Within r2SCAN+rVV10, TiO2:Pb,H (rutile, 1 Pb_Ti + 2 H_i in 16 f.u.) (lowest arrangement found, stress-free, space group P1, the ideal rutile cell's axes a ≤ b) (remark: not checked against measurements; the rutile cell can't hold a distortion that may lower it; undoped rutile TiO2 comes out much too soft; includes local shifts around the defects) is found to have a polar displacement parallel to a averaged over titanium sites of 0.006 Å, an average polar shift of Ti in the b direction of 0.033 Å, a mean Ti polar displacement ⟨uc⟩ of 0.005 Å and a P_ion (formal charges) of 6.7 μC/cm².

perovskite (SrTiO3)_8 containing 2 Sr-site Bi and 2 Ti-site Sc (one quasi-random cell, stress-free, space group Cc, pseudocubic axes a ≤ b ≤ c) was studied in GGA-PBEsol (remark: not checked against measurements; omits the quantum motion that keeps real SrTiO3 non-polar; includes local shifts around the defects), where its polar displacement parallel to a averaged over titanium sites equals 0.093 Å, its average polar shift of Ti in the b direction equals 0.097 Å and its mean Ti polar displacement ⟨uc⟩ equals 0.097 Å.